Simulation summary

Formula  Space group  Case  Method  Remark  Result
Si-terminated ZrSi<sub>2</sub>(021) with one Zr atom 4.6 Å below the surface replaced by Cl  -  axes c < a < b, Cl relaxes off the site  r2SCAN+rVV10 on rescaled rev-vdW-DF2 geometries  the same calculation in rev-vdW-DF2 missed its lab check on pure metals  energy to replace one zirconium atom with chlorine, referred to gaseous HCl less half a molecule of H<sub>2</sub> and to solid zirconium 5.76 eV
amorphous HfO<sub>2</sub> surface bearing 6.7 OH groups per nm²  -  reaction O-H* + Ru(C6H6)(chd) → O-Ru(C6H6)(chd·H)* (Ru(C6H6)(chd) = (benzene)(1,3-cyclohexadiene)ruthenium), 1.19 nm² supercell  optB88-vdW//r2SCAN+rVV10  not checked against measurements; one patch of a glass that a learned potential made  reaction energy from the separated reactants to the adsorbed products -0.85 eV
bare alpha-Al<sub>2</sub>O<sub>3</sub>(0001)  -  top Al atom (originally bonded to 3 O) carrying 3 Cl and 2 py (the surface has 3 H on its O atoms; py = pyridine), 1.37 nm² surface cell  r2SCAN+rVV10  a state may be metastable; crowded by its periodic images  q<sub>Bader</sub>(Al) 2.50 e; total ligand charge by Bader partitioning -2.49 e; outward relaxation of the Al atom 3.34 Å; number of remaining Al–surface bonds 0.0
Cu2O  Pn-3m  Gd on Cu's site, with the pure elements as reservoirs  r2SCAN with HSE06 band edges  not converged with the cell's size; the guest's 4f shell is frozen; not checked against measurements  defect formation energy at mid-gap -3.15 eV; most stable charge state with the Fermi level at midgap 2 e
an isolated pair of neutral K and Hf atoms  -  lowest electronic state found, spin-unrestricted  scalar-relativistic r2SCAN  -  ⟨S²⟩ value at R = 2.2 Å 3.80; ⟨S²⟩ value at R = 2.4 Å 3.82; ⟨S²⟩ value at R = 2.6 Å 3.84; ⟨S²⟩ value at R = 2.8 Å 3.84; ⟨S²⟩ value at R = 3 Å 3.84
bare Ru(0001)  -  reaction Ru(EtCp)2 → C14H17Ru* + H* (by C-H scission; Ru(EtCp)2 = bis(ethylcyclopentadienyl)ruthenium), 1.01 nm² cell  RPBE//r2SCAN+rVV10  r2SCAN+rVV10 missed its lab check on barriers; a higher saddle may lie on the way; crowded by its periodic images  apparent activation energy relative to the separated reactants 1.49 eV
dissociation of adsorbed cyclo[CCHCHCHCHCH] into cyclo[CCHCHCCHCH]* and H* on W(110)  -  -  optB88-vdW//rev-vdW-DF2  the same calculation in rev-vdW-DF2 missed its lab check  activation energy (E<sub>a</sub>) relative to the adsorbed reactant state 1.07 eV
gaseous MoI5  -  -  PBE0-D3(BJ)  -  shortest Mo-I distance, centre to ligand 2.526 Å; longest Mo-I bond length, centre to ligand 2.642 Å; intrinsic atomic orbital (IAO) charge of the central Mo atom 0.65 e; QTAIM atomic charge q(Mo) at the central atom 1.30 e